Calculated properties

InBP2 (P3m1) (-0.75% biaxial strain in the (0001) plane) was studied in PET-OMat-S (machine-learned potential), where its cell volume per atom equals 18 Å^3/atom.